First-principles data

When dissociative electron capture by gaseous GaOI to give GaI + O⁻ is calculated with ωB97M-V//ωB97X-D3(BJ) (remark: not checked against measurements; unsure, as CCSD(T) disagrees), the 0 K thermochemical limit for the reaction is 1.58 eV.

We ran PBE0-D3(BJ)//ωB97X-D3(BJ) on the gas-phase dissociative ionization e⁻ + BMe2Br → BMe2 + Br⁺ + 2 e⁻ (remark: not checked against measurements) and found that its 0 K thermochemical limit for the reaction is 16.26 eV.

We ran CCSD(T)//ωB97X-D3(BJ) on the gas-phase dissociative electron attachment e⁻ + WCpH → WCp + H⁻ (remark: not checked against measurements; a ground state's spin is unsure; a structure keeps a stray imaginary mode) and found that its 0 K thermochemical limit for the reaction is 2.80 eV.

We ran r2SCAN-D4//ωB97X-D3(BJ) on the GeO⁻ + O dissociation channel of electron attachment to an isolated GeO$_{2}$ molecule (remark: not checked against measurements) and found that its 0 K thermochemical limit for the reaction is 2.76 eV.

When the gas-phase dissociative electron attachment e⁻ + Hf(CH2tBu)Cl3 → Hf(CH2tBu)Cl2 + Cl⁻ is calculated with ωB97M-V//ωB97X-D3(BJ) (remark: not checked against measurements), the 0 K thermochemical limit for the reaction is 1.82 eV.

When the gas-phase dissociative electron attachment e⁻ + ZnPh → Zn + Ph⁻ is calculated with ωB97M-V//ωB97X-D3(BJ) (remark: not checked against measurements), the 0 K thermochemical limit for the reaction is -0.09 eV.

When the reaction IrF$_{3}$(OH)(g) + e⁻ → IrF$_{2}$(OH)⁺(g) + F(g) + 2e⁻ is calculated with B2GP-PLYP-D3(BJ)//ωB97X-D3(BJ) (remark: not checked against measurements), the 0 K thermochemical limit for the reaction is 13.40 eV.

We ran ωB97M-V//ωB97X-D3(BJ) on the gas-phase ion-pair formation e⁻ + GaMe(AsH3) → Ga(AsH3)⁺ + CH3⁻ + e⁻ (remark: not checked against measurements) and found that its 0 K thermochemical limit for the reaction is 7.94 eV.

When dissociative electron ionisation of an isolated AsOBr2 molecule giving neutral AsBr2, O⁺ and 2 outgoing electrons is calculated with CCSD(T)//ωB97X-D3(BJ) (remark: not checked against measurements), the 0 K thermochemical limit for the reaction is 16.87 eV.

We ran PBE0-D3(BJ)//ωB97X-D3(BJ) on the gas-phase dissociative electron attachment e⁻ + AlCl2(dmae) → AlCl(dmae)⁻ + Cl (dmae: 2-dimethylaminoethoxo) (remark: not checked against measurements) and found that its 0 K thermochemical limit for the reaction is 4.33 eV.

We ran PBE0-D3(BJ)//ωB97X-D3(BJ) on dissociative electron capture by gaseous InF$_{2}$ to give InF + F⁻ (remark: not checked against measurements) and found that its 0 K thermochemical limit for the reaction is -0.69 eV.

When the WS$_{2}$⁻ + S dissociation channel of electron attachment to an isolated WS$_{3}$ molecule is calculated with CCSD(T)//ωB97X-D3(BJ) (remark: not checked against measurements; a large triples correction), the 0 K thermochemical limit for the reaction is 2.32 eV.

When the YH$_{2}$⁻ + H dissociation channel of electron attachment to an isolated YH$_{3}$ molecule is calculated with B2GP-PLYP-D3(BJ)//ωB97X-D3(BJ) (remark: not checked against measurements), the 0 K thermochemical limit for the reaction is 2.14 eV.

When the gas-phase dissociative electron attachment e⁻ + GeMe2I2 → GeMeI2⁻ + CH3 is calculated with ωB97M-V//ωB97X-D3(BJ) (remark: not checked against measurements), the 0 K thermochemical limit for the reaction is 0.07 eV.

When the gas-phase dissociative electron attachment e⁻ + Te(iPr)F → TeF + iPr⁻ is calculated with ωB97M-V//ωB97X-D3(BJ) (remark: not checked against measurements), the 0 K thermochemical limit for the reaction is 2.42 eV.

We ran r2SCAN-D4//ωB97X-D3(BJ) on the gas-phase dissociative electron attachment e⁻ + NbO2F → NbOF⁻ + O (remark: not checked against measurements; a ground state's spin is unsure) and found that its 0 K thermochemical limit for the reaction is 5.47 eV.

We ran r2SCAN-D4//ωB97X-D3(BJ) on the gas-phase dissociative electron attachment e⁻ + In(OEt) → In + OEt⁻ (remark: not checked against measurements) and found that its 0 K thermochemical limit for the reaction is 1.76 eV.

When the reaction SOBr$_{2}$(g) + e⁻ → SBr$_{2}$⁺(g) + O(g) + 2e⁻ is calculated with PBE0-D3(BJ)//ωB97X-D3(BJ) (remark: not checked against measurements), the 0 K thermochemical limit for the reaction is 13.24 eV.

When the gas-phase EI fragmentation pathway HfCl(OH)$_{2}$ + e⁻ → Hf(OH)$_{2}$ + Cl⁺ + 2e⁻ is calculated with PBE0-D3(BJ)//ωB97X-D3(BJ) (remark: not checked against measurements), the 0 K thermochemical limit for the reaction is 18.23 eV.

When the gas-phase dissociative ionization e⁻ + Sc(vinyl)Cl2 → Sc(vinyl)Cl⁺ + Cl + 2 e⁻ is calculated with B2GP-PLYP-D3(BJ)//ωB97X-D3(BJ) (remark: not checked against measurements), the 0 K thermochemical limit for the reaction is 11.64 eV.

We ran PBE0-D3(BJ)//ωB97X-D3(BJ) on the gas-phase dissociative ionization e⁻ + LaMeCl2 → LaCl2⁺ + CH3 + 2 e⁻ (remark: not checked against measurements) and found that its 0 K thermochemical limit for the reaction is 8.64 eV.

We ran r2SCAN-D4//ωB97X-D3(BJ) on the gas-phase dissociative ionization e⁻ + MoCp(CO) → MoCp + CO⁺ + 2 e⁻ (remark: not checked against measurements; a ground state's spin is unsure) and found that its 0 K thermochemical limit for the reaction is 16.22 eV.

When the gas-phase dissociative electron attachment e⁻ + dmbd → CH3C(CH2)C(CH)CH3 + H⁻ (parent molecule: 2,3-dimethyl-1,3-butadiene) is calculated with r2SCAN-D4//ωB97X-D3(BJ) (remark: not checked against measurements), the 0 K thermochemical limit for the reaction is 3.85 eV.

When the gas-phase dissociative electron attachment e⁻ + P(vinyl) → P⁻ + C2H3 is calculated with r2SCAN-D4//ωB97X-D3(BJ) (remark: not checked against measurements), the 0 K thermochemical limit for the reaction is 2.71 eV.

We ran PBE0-D3(BJ)//ωB97X-D3(BJ) on the gas-phase dissociative electron attachment e⁻ + CoOF → CoO + F⁻ (remark: not checked against measurements) and found that its 0 K thermochemical limit for the reaction is 1.80 eV.

We ran PBE0-D3(BJ)//ωB97X-D3(BJ) on the gas-phase ion-pair formation e⁻ + GaMe3(NMe3) → GaMe3⁻ + NMe3⁺ + e⁻ (remark: not checked against measurements) and found that its 0 K thermochemical limit for the reaction is 8.51 eV.

We ran CCSD(T)//ωB97X-D3(BJ) on the gas-phase dissociative electron attachment e⁻ + PhNO2 → C6H4NO2 (SMILES O=[N+]([O-])c1[c]cccc1) + H⁻ (parent molecule: nitrobenzene) (remark: not checked against measurements) and found that its 0 K thermochemical limit for the reaction is 4.20 eV.

When the gas-phase EI fragmentation pathway RuO$_{2}$H$_{2}$ + e⁻ → RuO$_{2}$H + H⁺ + 2e⁻ is calculated with ωB97M-V//ωB97X-D3(BJ) (remark: not checked against measurements), the 0 K thermochemical limit for the reaction is 16.41 eV.

We ran PBE0-D3(BJ)//ωB97X-D3(BJ) on the gas-phase ion-pair formation e⁻ + RuCpH(CO)2 → RuCpH(CO)⁻ + CO⁺ + e⁻ (remark: not checked against measurements) and found that its 0 K thermochemical limit for the reaction is 15.14 eV.

We ran r2SCAN-D4//ωB97X-D3(BJ) on the gas-phase ion-pair formation e⁻ + AlCl(OSiMe3) → AlCl⁻ + OSiMe3⁺ (rearranged) + e⁻ (remark: not checked against measurements) and found that its 0 K thermochemical limit for the reaction is 9.63 eV.

We ran ωB97M-V//ωB97X-D3(BJ) on the gas-phase EI fragmentation pathway Mg(CF$_{3}$)Cl + e⁻ → Mg(CF$_{3}$) + Cl⁺ + 2e⁻ (remark: not checked against measurements) and found that its 0 K thermochemical limit for the reaction is 17.77 eV.

When the fragmentation of an isolated AlCl2(NC4H8) molecule into AlCl2⁻ and NC4H8 upon electron attachment (ligand: pyrrolidino) is calculated with B2GP-PLYP-D3(BJ)//ωB97X-D3(BJ) (remark: not checked against measurements), the 0 K thermochemical limit for the reaction is 1.74 eV.